Computed values

r2SCAN ΔSCF on r2SCAN+rVV10 geometries run on F-terminated Si(100)-(2×1) (one F per dimer atom), N atom (bonded to 2 C and Zr; one of 2 alike) of intact adsorbed ZrCp(NMe2)3, coverage 0.85 per nm² (remark: its lab check passed, but had no case like this; at best metastable, as a reacted form is lower) finished: N 1s core-level binding energy (CLBE, from the surface's pre-adsorption vacuum level, aligned to one measured peak) = 403.44 eV
r2SCAN ΔSCF on r2SCAN+rVV10 geometries run on bare rutile TiO2(110), N atom (in C2H6N; bonded to 2 C, and to Ti of the surface) of reacted Hf(NMe2)4 (split into C6H18HfN3 (on O and Ti) and C2H6N (on Ti)), coverage 0.87 per nm² (remark: its lab check passed, but had no case like this; other products may be lower) finished: N 1s core-level binding energy (CLBE, from the surface's pre-adsorption vacuum level, aligned to one measured peak) = 403.69 eV